First-principles data

Q: What does G0W0@r2SCAN give for CdSn4Te5 [P3m1] (start: r²SCAN)?
A: The minimum over k of E_c(k) − E_v(k) in r2SCAN-based G0W0 is 0.88 eV and the E_g,dir − E_g (G0W0 on r2SCAN) is 0.00 eV.